First-principles data

We ran DFT-r2SCAN on AgCu₂Al₃ (space group C2, No. 5) and found that its calculated band gap Eg is 0.00 eV.

We ran DFT-PBE on MgZn₃S₃Te (space group Amm2, No. 38) and found that its bulk modulus is 57 GPa.

When Pt₃Se₄Te₂ (space group P3m1, No. 156) is calculated with rev-vdW-DF2, the formation energy per atom is -0.36 eV per atom.

When the (001) surface of InCl (space group Cmcm) (20.3 Å film) is calculated with HSE06@PBE, the calculated band gap Eg is 2.08 eV.

We ran DFT-r2SCAN on the (110) CsCl-type ZrOs surface (t_film = 11.6 Å) and found that its E_surf is 2.57 J m⁻².

When Cu substituting for Cd in CdZn2S3 (space group P3m1) (1 in 4) is calculated with DFT-PBEsol, the substitution energy E_sub is 0.99 eV.

We ran PET-OMAD-S (machine-learned potential) on Ga₂NP (space group P3m1, No. 156) and found that its mean atomic volume is 15.5 Å³/atom.

When the (010) In₄AlAs₅ surface (space group Cm, No. 8) (t_film = 8.6 Å) is calculated with DFT-PBEsol (remark: doubtful: it includes the strain energy of another functional's geometry), the E_surf is 0.57 J m⁻².